Simulation summary

* amorphous HfO2 with 6.7×10¹⁴ OH/cm², inhibitor layer of trichloro(propyl)silane (bound by Si(nPr)Cl3 + H* → SiC3H7Cl2* + HCl), 1.19 nm² supercell: optB88-vdW//r²SCAN+rVV10 (remark: r2SCAN+rVV10 missed its lab check on layers' densities and losses; one patch of a glass that a learned potential made) saturation coverage θ_sat (filled until no sites remain or further molecules gain over 0.8 eV less than the first) 2.5 molecules per nm²
* clean Cu(111), inhibitor layer of 1-hexyne (bound by BuCCH → C6H9* + ½ H2), 1.48 nm² supercell: rev-vdW-DF2//r²SCAN+rVV10 (remark: r2SCAN+rVV10 missed its lab check on layers' densities and losses) saturation coverage θ_sat (filled until no sites remain or further molecules gain over 0.8 eV less than the first) 6.1 molecules per nm²